Calculated properties

low-cristobalite SiO2(101) (NH2 coverage: 4.9 nm⁻²), band of the N-H stretch of NH2 bonded to Hf and Si (the lower in wavenumber of 2 such; one mode per cell) at the reacting site after the step N-H* + HfCl4 → N-HfCl3* + HCl, lateral cell size 1.6 nm² by rev-vdW-DF2 (remark: one of several forms of this termination; the product may have lower forms) => average length of the stretching bonds 1.033 angstrom
otherwise H-covered Si(110), band of the Si-H stretch of SiH3 bonded to Si (one mode per cell) at the reacting site after the step SiH3Cl(g) → SiH3* + Cl* (at two bonded surface atoms (bare Si and bare Si)), 1.3 nm² cell by r2SCAN+rVV10 (remark: the product may have lower forms) => average length of the stretching bonds 1.480 angstrom, longitudinal Cartesian force constant between the bonded atoms 17.1 eV/Å²